Computed values

A C interstitial defect (C_i) in zinc-blende ZnSe in No. 216 was studied in HSE06 hybrid DFT, where its distance from the C atom to its nearest neighbour, Se (charge +3) equals 1.89 Å, its distance from the C atom to its nearest neighbour, Se (charge +2) equals 1.86 Å, its distance from the C atom to its nearest neighbour, Se (charge +1) equals 1.74 Å, its distance from the C atom to its nearest neighbour, Se (charge 0) equals 1.81 Å and its distance from the C atom to its nearest neighbour, Se (charge -1) equals 1.89 Å. Within DD-RSH-CAM, a substitutional C impurity at the Mo site (CMo) in 2H-MoSe2 is found to have a distance from the C atom to its nearest neighbour, Se (charge +1) of 1.97 Å, a displacement of the C atom from the lattice site (charge +1) of 0.90 Å, a distance from the C atom to its nearest neighbour, Se (charge 0) of 1.92 Å, a displacement of the C atom from the lattice site (charge 0) of 1.27 Å, a distance from the C atom to its nearest neighbour, Se (charge -1) of 1.97 Å and a displacement of the C atom from the lattice site (charge -1) of 0.85 Å. Within HSE06 hybrid DFT, C on Ge's site in Ge4Se3S in P-1 (an ordered alloy, on the 2i site with 3 Se neighbours at a mean 2.55 Å) is found to have a distance from the C atom to its nearest neighbour, Se (charge +2) of 1.85 Å, a displacement of the C atom from the lattice site (charge +2) of 1.23 Å, a distance from the C atom to its nearest neighbour, Se (charge +1) of 1.90 Å, a displacement of the C atom from the lattice site (charge +1) of 1.05 Å, a distance from the C atom to its nearest neighbour, Se (charge 0) of 2.00 Å and a displacement of the C atom from the lattice site (charge 0) of 0.64 Å. A substitutional C impurity at the Sb site (CSb) in orthorhombic Sb2Se3 in No. 62 (at the 4c position, 5 × Se at ⟨d⟩ = 2.84 Å) was studied in DD-RSH-CAM, where its distance from the C atom to its nearest neighbour, Se (charge +1) equals 1.84 Å, its displacement of the C atom from the lattice site (charge +1) equals 1.35 Å, its distance from the C atom to its nearest neighbour, Se (charge 0) equals 1.88 Å, its displacement of the C atom from the lattice site (charge 0) equals 1.20 Å, its distance from the C atom to its nearest neighbour, Se (charge -1) equals 1.90 Å and its displacement of the C atom from the lattice site (charge -1) equals 0.89 Å.